Simulation summary

| formula | symmetry | system | method | remark | result |
|---|---|---|---|---|---|
| CdPb4Se5 | I4/mmm, #139 | - | r2SCAN | - | calculated smallest direct gap 0.936 eV |
| CdZrN2 | I41/amd | - | WC | doubtful: it includes the strain energy of another functional's geometry | energy of formation -0.77 eV/atom |
| chalcopyrite CuBS2 | - | +2.25% shear strain between [110] and [001] | HSE06 | - | mean distance to the nearest neighbour 2.020 Å; shortest distance from S to its first shell of neighbours 1.928 Å; longest distance from S to its first shell of neighbours 1.948 Å |
| AgCu2SbTe4 | I-42m, #121 | - | SevenNet-l3i5 (machine-learned potential) | - | energy of formation -0.08 eV/atom |
| In2AsP | P4/mmm, #123 | +0.75% shear strain between [001] and [110] | PBEsol | doubtful: the k-mesh, or the interpolation on it, may be too coarse | energy relative to the unstrained cell 0.027 meV/atom; shear stress 0.136 GPa |
| Ce2STeH2 | P-3m1, #164 | - | SevenNet-l3i5 (machine-learned potential) | - | shear modulus (Hill average) 34.85 GPa; Young's modulus (Hill average) 89.82 GPa; elastic constant C11 125.2 GPa; elastic constant C12 48.52 GPa; elastic constant C13 53.51 GPa; elastic constant C33 85.08 GPa |
| MoRuAl | P-6m2, #187 | - | LDA | - | energy of formation -0.15 eV/atom |
| Ru2CoCu5 | P3m1, #156 | - | r2SCAN+rVV10 | - | net moment 0.38 μB/atom |
| InGa3Al3As7 | R3m, #160 | - | HSE06 | - | mean electron mass 0.08 m_e |
| Na2BaSrB2O6 | Cm | +2% biaxial strain in the (100) plane, other dimensions held | HSE06 | - | calculated band gap 5.24 eV |
| ZrTiMn2Co2 | Imm2 | - | MACE-MPA-0 (machine-learned potential) | - | energy relative to the P-4m2 order -17.50 meV/atom |
| LuBiO4 | I41/a | - | r2SCAN | - | calculated band gap 1.15 eV |
| CdZrO3 | Pnma, #62 | - | r2SCAN | - | volume 12.7 Å³/atom |
| C8H9NOS | P-1, #2 | at 4.5 GPa | HSE06+D3 | - | longest distance from S to its first shell of neighbours 1.658 Å; change in volume -19.13 % |
| Ru6Co6CuNi3 | Fmm2, #42 | - | LDA | - | density of states within about 0.4 eV of the Fermi level 1.406 states/eV per atom; spin polarisation near the Fermi level -14.44 %; largest spin moment on one atom 1.363 μB |
| Mg2ScVO6 | R3 | - | TM | - | mean electron mass 3.43 m_e |